DFT results

formula  space group  case  theory  remark  specific surface energy [J/m²]
Ca3Pd2As4  C2/m  (001) surface plane, 16.1 Å thick film  HSE12s+SOC  doubtful: it includes the strain energy of another functional's geometry  0.80
YRu2CP  Cmcm  (100) surface plane, 7.5 Å thick film  HSE03  doubtful: it includes the strain energy of another functional's geometry  2.23
Zr5AlPb2  I4/mcm  (101) surface, 4.9 Å film  r2SCAN+rVV10  doubtful: it includes the strain energy of another functional's geometry  1.72
Au2GeSb  Pmmn  (001) surface, 14.8 Å film  hybrid DFT (HSE06)  doubtful: it includes the strain energy of another functional's geometry  0.30
CaMg2PBi  P3m1  (11-20) surface, 8.9 Å film  optPBE-vdW  doubtful: it includes the strain energy of another functional's geometry  0.68
Cs2CaClI3  Immm  (010) surface plane, 15.1 Å thick film  HSEsol  doubtful: it includes the strain energy of another functional's geometry  0.13
Pd5Zn2Al  I4/mmm  (100) surface plane, 10.0 Å thick film  PET-OMat-S (machine-learned potential)  -  1.32
Nb4AuSiC2  P-6m2  (11-20) surface plane, 4.8 Å thick film  DFT (r2SCAN)  -  2.30